{"formula": "underdense amorphous InGaZnO4 of density 5.24 g/cm³", "case": "O atom (bonded to 1 Ga and 2 Zn; 2.68 Å from the defect) at an O vacancy holding one H (charge -1; as H on metal; the missing O was bonded to 1 Ga and 2 Zn; nearest metals Zn at 1.3 Å, Zn at 1.6 Å, Ga at 1.7 Å, In at 3.1 Å and Zn at 3.5 Å)", "xc": "DFT (r2SCAN)", "remark": "such values missed their lab check; a learned potential made the glass; metals trap two of the electrons, and in HSE06 such forms are almost never as stable as charge +1", "¹⁷O quadrupole coupling constant (C_Q) [MHz]": 5.41, "asymmetry parameter of the nuclear quadrupole interaction": 0.62}